First-principles data

[PBE+U] EuRuSi in Pnma: largest atomic spin magnetic moment = 6.710 μB